Formula & Space group & Case & Theory & Remark & Result & experiment \\
\hline
(CH$_{4}$)$_{2}$(S$_{6}$) & P-3, No. 147 & - & r²SCAN+rVV10 & - & total magnetic moment per atom 0.00 μ_B/atom & - \\
KTi2Si4O12 & C2/m & - & r2SCAN meta-GGA & - & shear modulus 30 GPa; Young's modulus 78 GPa & - \\
MgHf2TiN4 & P-3m1 & (10-11) surface & r2SCAN meta-GGA & - & surface formation energy 1.50 J m⁻² & - \\
TiTeO$_{5}$ & P2$_{1}$/c, No. 14 & - & r²SCAN+rVV10 & - & total magnetic moment per atom 0.00 μ_B/atom & - \\
Zr$_{7}$Sb$_{2}$N$_{6}$ & P-3m1, No. 164 & - & r2SCAN meta-GGA & - & calculated band gap 0.00 eV & - \\
intermetallic MgPd$_{2}$Al & Fm-3m, No. 225 & (331)-oriented surface & r2SCAN meta-GGA & - & electron work function 4.15 eV & - \\
manganese gallium chromium sulfide Mn$_{2}$GaCr$_{3}$S$_{8}$ & R-3m, No. 166 & - & r2SCAN meta-GGA & - & formation energy -1.04 eV atom⁻¹ & - \\
AgZnBeAlTe$_{4}$ & I-4, No. 82 & - & a search for surface states (r²SCAN+rVV10) & may differ on a face or cut of like energy & surface band gap (semilocal DFT) 1.85 eV & - \\
CrB$_{2}$O$_{6}$ & I-42m, No. 121 & - & r²SCAN+rVV10 & - & D$_{calc}$ 2.21 g/cc; E$_{hull}$ (compound itself excluded from the hull) 128 meV/atom; cohesive energy 5.78 eV atom⁻¹ & - \\
intermetallic Sr$_{2}$NiBi & Pnma, No. 62 & - & GGA-PBEsol & - & bulk elastic modulus 36 GPa & - \\
yttrium orthoscandate (YScO$_{3}$) & P6$_{3}$cm, No. 185 & - & r2SCAN meta-GGA & - & D$_{calc}$ 4.52 g/cc; E$_{hull}$ (compound itself excluded from the hull) 24 meV/atom; cohesive energy 7.18 eV atom⁻¹ & YScO3 (perovskite, Pnma): density = 4.931 g/cm³ (from unit-cell volume) \\
strontium platinum oxide Sr$_{2}$PtO$_{4}$ & Pbca, No. 61 & gap: HSE06, wavelength: 589, thickness: 500 & r²SCAN with independent particles and HSE06's gap, at long wavelengths & - & static refractive index in the independent-particle approximation 2.38; IPA birefringence Δn(0) in the static limit 0.238 & - \\